DFT results

[PET-OMat-S (machine-learned potential)] SrCrS2 (space group P4/nmm): formation energy = -1.2 eV/atom